First-principles data

The (100) surface of Tl2InAlP4 (I-4) was studied in r²SCAN+rVV10, where its E_vac − E_VBM equals 5.32 eV.
Within r2SCAN, the (110) surface plane of BeGeAs₂ (#122) is found to have an E_vac − E_VBM of 5.25 eV.